First-principles data

formula & space group & functional & result \\
\hline
Ba2Pt4AgGe3 & No. 115 & r²SCAN & n(Ba 5p) per atom summed over filled states 6.0; barycentre of the filled part of the Ba 5p band referenced to the Fermi energy -13.21 eV; n(Pt 5d) per atom summed over filled states 9.1; barycentre of the filled part of the Pt 5d band referenced to the Fermi energy -3.26 eV; n(Ag 4d) per atom summed over filled states 9.8; barycentre of the filled part of the Ag 4d band referenced to the Fermi energy -4.76 eV \\
Tm2Fe2Si2C & C2/m & r²SCAN & n(Tm 5d) per atom summed over filled states 2.2; n(Fe 3d) per atom summed over filled states 6.9; barycentre of the filled part of the Fe 3d band referenced to the Fermi energy -2.37 eV; n(Si 3p) per atom summed over filled states 3.0; barycentre of the filled part of the Si 3p band referenced to the Fermi energy -3.32 eV; n(C 2p) per atom summed over filled states 3.3 \\